- MoW₂Ta (space group P2/m), uniaxially strained by -1% along [010]: DFT (PBE) volume 16.3 Å³/atom
- HfWAlC (space group P-6m2), at 8 GPa: PET-OMat-S (machine-learned potential) volume 14.2 Å³/atom
- ordered GeS₀.₅Te₀.₅ (space group Cm), uniaxially strained by +2.4% along [100]: DFT (PBEsol) volume 23.0 Å³/atom
- ordered PbS₀.₂₅Se₀.₇₅ (space group Pm), 2 GPa: rev-vdW-DF2 volume 27.6 Å³/atom